First-principles data

At the r²SCAN, of the electrons alone, at long wavelengths level, SrVO2(PO4) (P21/c) shows an optical index n of 1.860 and an optical birefringence of 0.107.